formula; system; method; remark; z_max(molecules) − z_max(uncoated surface), excluding H atoms [Å]
bare monoclinic WO3(001); ordered monolayer of the phosphonic acid C10H6F17O3P (R-PO(OH)2 → RPO3H* + H*, R = 1H,1H,2H,2H-perfluorodecyl, H* on a surface anion), 1.84 molecules per nm², 1 per cell; rev-vdW-DF2; "this kind of calculation missed its lab check; protons moved, so the layer isn't quite the equation's product"; 7.8
(0001) face of bare cobalt; ordered monolayer of the phosphonic acid C4H11O3P (R-PO(OH)2 → RPO3H* + ½ H2, R = butyl), surface density 4.76 molecules per nm², 1 in each cell; rev-vdW-DF2; this kind of calculation missed its lab check; 7.7
(110) face of bare molybdenum; ordered monolayer of the amine C10H6F17N (R-NH2 → RNH2*, R = 1H,1H,2H,2H-perfluorodecyl), surface density 2.38 molecules per nm², 1 in each cell; rev-vdW-DF2; this kind of calculation missed its lab check; 10.5
bare TiN(100); ordered monolayer of the thiol C2H6S (R-SH → RS* + ½ H2, R = ethyl), 3.2 molecules per nm², 2 per cell; rev-vdW-DF2; this kind of calculation missed its lab check; 3.7
bare (0001) surface of α-Al2O3; ordered monolayer of the thiol C12H10S (R-SH → RS* + H*, R = biphenyl-4-yl, H* on a surface anion), surface density 5.11 molecules per nm², 2 in each cell; rev-vdW-DF2; this kind of calculation missed its lab check; 10.8
(100) face of bare copper; ordered monolayer of the phosphonic acid C18H39O3P (R-PO(OH)2 → RPO3* + H2, R = octadecyl), surface density 4.51 molecules per nm², 2 in each cell; rev-vdW-DF2; this kind of calculation missed its lab check; 21.2
clean monoclinic HfO2(-111); ordered monolayer of the carboxylic acid C9H18O2 (R-COOH → RCOO* + H*, R = octyl, H* on a surface anion), surface density 2.29 molecules per nm², 1 in each cell; rev-vdW-DF2; this kind of calculation missed its lab check; 4.6
bare Ru(0001); ordered monolayer of the phosphonic acid C10H6F17O3P (R-PO(OH)2 → RPO3* + H2, R = 1H,1H,2H,2H-perfluorodecyl), 2.65 molecules per nm², 1 per cell; rev-vdW-DF2; this kind of calculation missed its lab check; 12.9
bare W(110); ordered monolayer of the sulfonic acid C6H6O3S (R-SO3H → RSO3* + ½ H2, R = phenyl), 4.04 molecules per nm², 2 per cell; rev-vdW-DF2; this kind of calculation missed its lab check; 7.2
pristine Cu2O(111); ordered monolayer of the phosphonic acid C18H39O3P (R-PO(OH)2 → RPO3H* + H*, R = octadecyl, H* on a surface anion), surface density 4.84 molecules per nm², 3 in each cell; rev-vdW-DF2; "this kind of calculation missed its lab check; a non-stoichiometric surface may be more stable; not every molecule is bonded to the surface; protons moved, so the layer isn't quite the equation's product; includes a rearrangement of the surface"; 22.2
(110) face of bare tantalum; ordered monolayer of the phosphonic acid C10H6F17O3P (R-PO(OH)2 → RPO3H* + ½ H2, R = 1H,1H,2H,2H-perfluorodecyl), surface density 3.72 molecules per nm², 2 in each cell; rev-vdW-DF2; this kind of calculation missed its lab check; 16.0
TiO2 (anatase, (101) surface, no adsorbates); ordered monolayer of the thiol C12H10S (R-SH → RS* + H*, R = biphenyl-4-yl, H* on a surface anion), surface density 3.45 molecules per nm², 2 in each cell; rev-vdW-DF2; "this kind of calculation missed its lab check; protons moved, so the layer isn't quite the equation's product"; 8.1
clean monoclinic ZrO2(-111); ordered monolayer of the thiol C6H6S (R-SH → RS* + H*, R = phenyl, H* on a surface anion), surface density 4.51 molecules per nm², 2 in each cell; rev-vdW-DF2; "this kind of calculation missed its lab check; protons moved, so the layer isn't quite the equation's product"; 5.1
α-cristobalite SiO2(101) with 4.9 single silanols per nm²; ordered monolayer of the aminosilane C15H36N2Si (O-H* + R-SiMe2(NMe2) → O-SiMe2R* + HNMe2, R = 11-aminoundecyl), 2.45 molecules per nm², 2 per cell; rev-vdW-DF2; this kind of calculation missed its lab check; 9.0